Calculated properties

formula & symmetry & case & theory & remark & result \\
\hline
tantalum mononitride & Fm3̄m, no. 225 & substrate-free layer, 1.87 nm thick, parallel to the (110) plane, 12-atomic-layer-thick film & r2SCAN & this method missed its lab check on elements' work functions; magnetic here, unlike the bulk, perhaps spuriously & Φ 4.25 eV \\
initially bare ZrN(100), after adsorbing 9.5 H per nm² & - & 0.84 nm² cell & r²SCAN+rVV10 & - & electron work function 4.63 eV; ΔWF vs. unmodified surface 2.34 eV \\
H-covered Nb(110) at a coverage of 6.5 H atoms/nm², starting from the clean surface & - & lateral cell area of 0.92 nm² & r²SCAN+rVV10 & this method missed its lab check on level shifts & electron work function 4.51 eV; ΔWF vs. unmodified surface -0.18 eV \\
CH₃ on Rh(100) & - & simulation cell of 1.16 nm² in the surface plane & rev-vdW-DF2 & - & work function at a coverage of 0.9 per nm² 5.13 eV; mean Bader charge per adsorbate at 0.9 per nm² -0.17 e; work function at a coverage of 3.4 per nm² 4.58 eV; mean Bader charge per adsorbate at 3.4 per nm² -0.19 e; work function at a coverage of 5.2 per nm² 4.37 eV; mean Bader charge per adsorbate at 5.2 per nm² -0.21 e \\
ruthenium metal & P6₃/mmc, no. 194 & substrate-free layer, 2.99 nm thick, parallel to the (0001) plane, 14-atomic-layer slab, ordered H adsorption on the top side at a coverage of 7.9 × 10¹⁴ atoms/cm² & PBEsol on rescaled r²SCAN geometries & this method missed its lab check on elements' work functions & (Φ_top + Φ_bottom)/2 5.14 eV \\
zirconium trialuminide & I4/mmm, no. 139 & substrate-free layer, 1.22 nm thick, parallel to the (101) plane, D023, 25 atomic planes, Al on top and bottom, termination cut 0.49 Å over the next Al layer & RPBE on rescaled r²SCAN geometries & this method missed its lab check on elements' work functions & Φ 4.51 eV \\
N-covered Mo(211) at a coverage of 12.4 N atoms/nm², starting from the clean surface & - & lateral cell area of 0.97 nm² & r²SCAN+rVV10 & a rebuilt layer, which a real surface needn't reach; r2SCAN+rVV10's magnetism here may be an artefact; this method missed its lab check on level shifts & electron work function 4.93 eV; ΔWF vs. unmodified surface 0.73 eV \\
ScAl & Pm3̄m, no. 221 & substrate-free layer, 4.06 nm thick, parallel to the (110) plane, 17-atomic-layer-thick film & PBEsol on rescaled r²SCAN geometries & this method missed its lab check on elements' work functions & Φ 3.73 eV \\
adlayer of iPr-amd on Al-terminated Ni2Al3(10-11) & - & 1.93 nm² cell, iPr-amd: N,N'-diisopropylacetamidinate & rev-vdW-DF2 & - & work function at a coverage of 2.1 per nm² 2.31 eV; mean Bader charge per adsorbate at 2.1 per nm² -1.09 e \\
vanadium disilicide & P6₂22, no. 180 & substrate-free layer, 1.13 nm thick, parallel to the (101̄0) plane, 17 atomic layers, symmetric Si termination, as-cut d12 = 0.64 Å to the subsurface Si layer & RPBE on rescaled r²SCAN geometries & this method missed its lab check on elements' work functions & Φ 4.31 eV \\
dipalladium silicide & P6̄2m, no. 189 & free-standing [0001] nanowire (d = 1.24 nm), wire stoichiometry Pd₂₀Si₁₀, 30 atoms in the 1D unit cell & RPBE on rescaled r²SCAN geometries & this method missed its lab check on elements' work functions & Φ 4.42 eV \\
Pt₂Al₃ & P3̄m1, no. 164 & free-standing [21̄1̄0] nanowire (d = 0.49 nm), wire stoichiometry Al₃Pt₂, 5 atoms in the 1D unit cell & PBEsol on rescaled r²SCAN geometries & this method missed its lab check on elements' work functions; partly reconstructed from the ideal cut & Φ 4.05 eV \\
Al₂Sc & Fd3̄m, no. 227 & substrate-free layer, 1.07 nm thick, parallel to the (100) plane, 11-atomic-layer slab with two Al-terminated surfaces & RPBE on rescaled r²SCAN geometries & this method missed its lab check on elements' work functions & Φ 4.14 eV \\
cobalt monosilicide & P2₁3, no. 198 & substrate-free layer, 1.1 nm thick, parallel to the (100) plane, 20-atomic-layer slab, both surfaces Co/Si-terminated and cut 0.87 Å above the next Co/Si layer, ordered N adlayer on the top surface at 5.2 atoms/nm² & PBEsol on rescaled r²SCAN geometries & this method missed its lab check on elements' work functions & (Φ_top + Φ_bottom)/2 5.18 eV \\
palladium monosilicide & Pnma, no. 62 & free-standing [010] nanowire (d = 0.99 nm), wire stoichiometry Pd₉Si₉, 18 atoms in the 1D unit cell & r2SCAN & this method missed its lab check on elements' work functions & Φ 4.62 eV \\
TiAl & P4/mmm & free-standing 1.16 nm thick (111) film, indices of the four-atom cell, 5 atomic layers & PBEsol on rescaled r²SCAN geometries & this method missed its lab check on elements' work functions & Φ 4.38 eV \\